Calculated properties

Q: What does r2SCAN+rVV10//rev-vdW-DF2 give for the reaction Cu(P(CH3)3)(acac)* → Cu(P(CH3)3)* + acac* on Al-terminated θ-CuAl2(001) precovered with 5.5 CH3 per nm² (1.83 nm² cell, acac: acetylacetonate) (remark: the same calculation in rev-vdW-DF2 missed its lab check on clean surfaces' barriers; the surface itself rearranges; the layer rearranges into a higher form than its reference, and a lower one may exist; only an estimate, as no saddle converged)?
A: The Ea,app (from the gas-phase reactant) is -3.08 eV.

Task: estimate the rev-vdW-DF2 result for the reaction Al(CH3)3* → Al(CH3)2* + CH3* on Al-terminated Al3Ta(110) precovered with 15.1 F per nm² (1.4 nm² cell) (remark: this method missed its lab check on clean surfaces' barriers; the layer has a lower arrangement that the search missed; the surface itself rearranges; counts from the reactant's rearranged layer; the top may be too high, as its layer is in a higher form than the reactant's; the search may have missed a lower arrangement of the layer; may include a further rebuilding of the surface; the path may rise further; any barrier to entering the layer is left out; only an estimate, as no saddle converged).
Answer: Ea,app (from the gas-phase reactant) -0.59 eV

Q: What does r2SCAN+rVV10//rev-vdW-DF2 give for H₂O₂(ad) → OOH(ad) + H(ad) on Cp/Rh(111) (Cp precoverage 1.9 × 10¹⁴ cm⁻²) (A = 1.57 nm²) (remark: the same calculation in rev-vdW-DF2 missed its lab check on clean surfaces' barriers; any barrier to entering the layer is left out; the slab's lower magnetic state isn't used; a reactant or product has no intact minimum; further bonds break past the saddle)?
A: The Ea,app (from the gas-phase reactant) is -0.27 eV.

Q: What does r2SCAN+rVV10//rev-vdW-DF2 give for MoF₆* → MoF₅* + F* on Mo(110) precovered with 14.3 Al/nm² (A = 1.12 nm²) (remark: the same calculation in rev-vdW-DF2 missed its lab check on clean surfaces' barriers; the saddle is mainly another motion than the bond's breaking)?
A: The Ea,app (from the gas-phase reactant) is -4.13 eV.

Task: estimate the optB88-vdW//rev-vdW-DF2 result for the reaction Ir(EtCp)(cod)* → Ir(cyclo[CCH2CH2CHCHCH2CH2CH])(EtCp)* + H* on Ir(211) precovered with 5.5 H per nm² (1.82 nm² cell, cod: 1,5-cyclooctadiene) (remark: the same calculation in rev-vdW-DF2 missed its lab check on clean surfaces' barriers; the barrier may be far too high, as the path may not begin at the reactant's lowest pose; any barrier to entering the layer is left out).
Answer: Ea,app (from the gas-phase reactant) -2.00 eV

Q: What does r2SCAN+rVV10//rev-vdW-DF2 give for CoH(PF₃)₄* dissociation to CoH(PF₃)₃* and PF₃* on Co–Si-terminated CoSi(100) with an adlayer of 20.5 Co atoms nm⁻² (A = 1.56 nm²) (remark: the same calculation in rev-vdW-DF2 missed its lab check on clean surfaces' barriers; the energy of spin polarization is rev-vdW-DF2's; the path may rise further; only an estimate, as no saddle converged; the slab's lower magnetic state isn't used; further bonds break past the saddle)?
A: The Ea,app (from the gas-phase reactant) is -0.91 eV.

Q: What does RPBE//rev-vdW-DF2 give for the reaction SiH3N(CH3)2* → N(CH3)2* + SiH3* on Si-terminated NbSi2(10-12) precovered with 3.9 CH3O per nm² (1.53 nm² cell) (remark: only an estimate, as no saddle converged; further bonds break past the saddle)?
A: The Ea,app (from the gas-phase reactant) is 0.31 eV and the change in apparent activation energy relative to the clean surface, both measured from the gas phase is 0.52 eV.

Q: What does RPBE//rev-vdW-DF2 give for the reaction Ni(CH2CHCH2)(Cp)* → Ni(Cp)* + CH2CHCH2* on Ni/Si-terminated NiSi(111) precovered with 2.6 H per nm² (A = 1.16 nm²) (remark: the barrier may be too high, as the path starts above the reactants' lowest state; the layer rearranges into a higher form than its reference, and a lower one may exist)?
A: The Ea,app (from the gas-phase reactant) is 1.08 eV and the change in apparent activation energy relative to the clean surface, both measured from the gas phase is 1.22 eV.

Q: What does optB88-vdW//rev-vdW-DF2 give for the elementary step Al(CH₃)₂Cl* → Al(CH₃)₂* + Cl* on RuAl(100) (Al termination) with PF₃ pre-adsorbed at 1.9 per nm² (A = 1.07 nm²) (remark: the same calculation in rev-vdW-DF2 missed its lab check on clean surfaces' barriers)?
A: The Ea,app (from the gas-phase reactant) is -1.58 eV and the change in apparent activation energy relative to the clean surface, both measured from the gas phase is -0.31 eV.

Task: estimate the RPBE//rev-vdW-DF2 result for the reaction Al(C2H5)3* → Al(C2H5)2* + C2H5* on Al-terminated γ-TiAl(110) precovered with 7.3 Br per nm² (A = 1.37 nm²) (remark: the layer has a lower arrangement that the search missed; the saddle has no imaginary mode on a rigid slab; the surface itself rearranges; may include a further rebuilding of the surface; any barrier to entering the layer is left out; the saddle is mainly another motion than the bond's breaking).
Answer: Ea,app (from the gas-phase reactant) 0.45 eV

Q: What does optB88-vdW//rev-vdW-DF2 give for H loss from Si₃H₈* to give SiH₃SiHSiH₃* and H* on the Si-terminated (112) facet of tetragonal-phase MoSi₂ already carrying 14.5 F adatoms per nm² (A = 1.24 nm²) (remark: the same calculation in rev-vdW-DF2 missed its lab check on clean surfaces' barriers; the layer has a lower arrangement that the search missed; the surface itself rearranges; counts from the reactant's rearranged layer; may include a further rebuilding of the surface)?
A: The Ea,app (from the gas-phase reactant) is 0.51 eV and the change in apparent activation energy relative to the clean surface, both measured from the gas phase is 0.69 eV.

Task: estimate the r2SCAN+rVV10//rev-vdW-DF2 result for *Mo(C₆H₆)₂ → *Mo(C₆H₆) + *C₆H₆ on β-Mo₂N(001) (Mo/N-terminated) (remark: the same calculation in rev-vdW-DF2 missed its lab check; the path may rise further; a lower path, on which other bonds change too, may exist; only an estimate, as no saddle converged).
Answer: Ea,app (from the gas-phase reactant) -0.62 eV

Q: What does rev-vdW-DF2 give for the reaction TiCpCl3* → TiCpCl2* + Cl* on Al-terminated Al3Ti(110) precovered with 2.9 CH3CH(CH2)CH3 per nm² (A = 1.4 nm²) (remark: this method missed its lab check on clean surfaces' barriers; the layer rearranges into a higher form than its reference, and a lower one may exist; the search may have missed a lower arrangement of the layer; any barrier to entering the layer is left out)?
A: The Ea,app (from the gas-phase reactant) is -0.42 eV.

Q: What does optB88-vdW//rev-vdW-DF2 give for the reaction ScCp3* → ScCp2* + (Cp)* on Al/Sc-terminated Al3Sc(111) precovered with 2.5 CH3CH(CH2)CH3 per nm² (A = 2.03 nm²) (remark: the same calculation in rev-vdW-DF2 missed its lab check on clean surfaces' barriers; the barrier may be too high, as the path starts above the reactants' lowest state; any barrier to entering the layer is left out; only an estimate, as no saddle converged)?
A: The Ea,app (from the gas-phase reactant) is -1.11 eV.

Task: estimate the optB88-vdW//rev-vdW-DF2 result for the reaction SiHCl3* → SiCl3* + H* on Si-terminated Mo3Si(110) precovered with 16.3 O per nm² (1.35 nm² cell) (remark: the same calculation in rev-vdW-DF2 missed its lab check on clean surfaces' barriers; the surface itself rearranges; counts from the reactant's rearranged layer; the top may be too high, as its layer is in a higher form than the reactant's; the search may have missed a lower arrangement of the layer; may include a further rebuilding of the surface; only an estimate, as no saddle converged).
Answer: Ea,app (from the gas-phase reactant) 0.59 eV

Q: What does optB88-vdW//rev-vdW-DF2 give for the surface reaction Si₃H₈* → SiH₃SiHSiH₃* + H* over PtSi(011), Si-terminated, axes b < a < c, with a preadsorbed F density of 5.1 per nm² (A = 1.58 nm²) (remark: the same calculation in rev-vdW-DF2 missed its lab check on clean surfaces' barriers; any barrier to entering the layer is left out)?
A: The Ea,app (from the gas-phase reactant) is -0.22 eV.